According to r²SCAN+rVV10, a short-circuited TaN(111)/Hf0.5Zr0.5O2(001)/TaN(111) capacitor with a polar Pca2_1 film and Ta-terminated electrodes (8 cation planes thick, ordered alloy, rock-salt TaN strained to fit the film, abrupt single-domain model, polarization counted from cubic fluorite, with 1/2 H added for each outermost cation at its top interface, polarized away from the top interface) (remark: not checked against measurements; an electrode reconstructed in the reference capacitor; includes any change in the interface's reconstruction) has a ΔE relative to the stoichiometric interface, H2 reference at 0 K, uncorrected of -0.67 eV per H added. At the PBEsol with a finer k-mesh on r²SCAN+rVV10 geometries level, a short-circuited TiN(111)/ZrO2(001)/TiN(111) capacitor with a polar Pca2_1 film and Ti-terminated electrodes (8 cation planes thick, rock-salt TiN strained to fit the film, abrupt single-domain model, polarization counted from cubic fluorite, with 1/2 H added for each outermost cation at its top interface, polarized toward the top interface) (remark: not checked against measurements; includes any change in the interface's reconstruction) shows a ΔE relative to the stoichiometric interface, H2 reference at 0 K, uncorrected of -0.99 eV per H added.